Calculated properties

At the DFT (PBEsol) level, the (11-20) PdCo2NiGe2 surface in P3m1, trigonal (6.0-Å-thick slab) shows a mean nearest-neighbour distance of 2.393 Å, a z_max − z_min of the slab's atomic positions of 4.175 Å and a minimum nearest-neighbour distance of 2.323 Å.

At the DFT (r2SCAN) level, the Ga(Si) defect in La2InSi2 in P4/mbm, tetragonal (1 in every 12 substituted) shows an energy of substitution of 0.07 eV.